* BaSrCu2O4 (Amm2), at 300 K: DFT-r2SCAN frequency below which heat is carried (50%) 59 cm-1, frequency below which heat is carried (90%) 232 cm-1
* Ba2CuUO6 (No. 87), 300 K: DFT-r2SCAN frequency below which heat is carried (50%) 94 cm-1, frequency below which heat is carried (90%) 468 cm-1